RbRhTe2 (R-3m) (carriers: electrons) was studied in PBEsol, with HSE06's band energies, where its m*$_{DOS}$ (electrons, HSE06 bands) equals 0.89 m_0.